Within strained cells' levels (r²SCAN, without spin-orbit coupling), PbSb₂Te₄ (R3̄m) is found to have a holes' deformation potential of 5.0 eV. Within strained cells' levels (r²SCAN, without spin-orbit coupling), MgO₃Pb₂ (Pnma) is found to have a holes' deformation potential of 0.9 eV.